First-principles data

Q: What does PET-OMat-S (machine-learned potential) give for Mg4La2PtCu (Amm2)?
A: The formation energy is -0.4 eV/atom.

Q: What does rVV10 give for Hf2TaRu (P4/mmm) (remark: doubtful: it includes the strain energy of another functional's geometry)?
A: The formation energy is -0.3 eV/atom.

Q: What does PET-OMat-S (machine-learned potential) give for SrRuFeGe2 (I-4m2)?
A: The formation energy is -0.4 eV/atom.

Q: What does hybrid DFT (HSE06) give for Rb2Ga2As2O (C2/m) (remark: doubtful: it includes the strain energy of another functional's geometry)?
A: The formation energy is -0.9 eV/atom.

Q: What does hybrid DFT (HSE06) give for LiCN (Pnma)?
A: The formation energy is -0.3 eV/atom.
In experiments on LiCN (Pnma), the formation enthalpy is -121 kJ/mol.

Q: What does DFT (LDA) give for SrCaMgP2 (Cmc21) (remark: doubtful: it includes the strain energy of another functional's geometry)?
A: The formation energy is -1.1 eV/atom.

Task: estimate the DFT-PBEsol result for SrMnTeO6 (P312).
Answer: formation energy -1.9 eV/atom

Q: What does r2SCAN+rVV10 give for CrB-type YGe (remark: doubtful: it includes the strain energy of another functional's geometry)?
A: The formation energy is -1.0 eV/atom.

Q: What does hybrid DFT (HSE06) give for SrCa2In4O9 (R32)?
A: The formation energy is -2.1 eV/atom.

Q: What does DFT (r2SCAN) give for BaCa3O4 (Pm-3m)?
A: The formation energy is -2.9 eV/atom.

Q: What does DFT (r2SCAN) give for Cs4Ta3BiO12 (Im-3m)?
A: The formation energy is -2.3 eV/atom.

Task: estimate the DFT (r2SCAN) result for ZrPtAl (P-62m).
Answer: formation energy -1.2 eV/atom